Calculated properties

Formula; Symmetry; Case; Theory; Remark; Result
wolframite-type InVO4; P2/c; +0.8% biaxial strain in the (001) plane; HLE17; -; orientationally averaged effective hole mass (harmonic average) 1.458 m₀
MgGa2HfO6; R3; -; DFT-r2SCAN; doubtful; orientationally averaged effective hole mass (harmonic average) 2.274 m₀
C₁₀F₄N₄S₄; P2₁/c; -; DFT-r2SCAN; doubtful; orientationally averaged effective hole mass (harmonic average) 2.148 m₀
C₁₄H₄S₁₂; P1̄; (010) biaxial strain, ε = +2.4%; rVV10; doubtful; orientationally averaged effective hole mass (harmonic average) 1.750 m₀
As₂Se₃ (diarsenic triselenide); C2/m; at p = 3 GPa; DFT (LDA); -; orientationally averaged effective hole mass (harmonic average) 0.194 m₀
C₅H₄Br₂OS₂; C2/c; at p = 3 GPa; vdW-DF-cx; -; orientationally averaged effective hole mass (harmonic average) 0.802 m₀
Pb₄Zn₂S₃Te₃; P3m1; at p = 3 GPa; SOGGA; doubtful; orientationally averaged effective hole mass (harmonic average) 0.323 m₀
YSc₂In₂N₅; R3m; +1.5% uniaxial deformation along [0001], cell otherwise fixed; DFT-PBEsol; -; "orientationally averaged effective hole mass (harmonic average) 0.414 m₀; strain-induced change in total energy 2.930 meV per atom; uniaxial stress σ (positive in tension) 5.322 GPa"